According to LAK on r²SCAN geometries, a Zn atom (bonded to 4 O; 3.67 Å from the defect) at interstitial H (charge -1; as H on metal; nearest metals Zn at 1.6 Å, In at 2.1 Å, Zn at 2.5 Å, Ga at 2.5 Å and Zn at 3.2 Å) in amorphous In-Ga-Zn oxide (In:Ga:Zn = 2:1:2) (remark: such values missed their lab check; a learned potential made the glass; usually not the lowest form at this charge; includes a lasting rearrangement of the glass) has a ⁶⁷Zn quadrupole coupling constant (C_Q) of 24.9 MHz.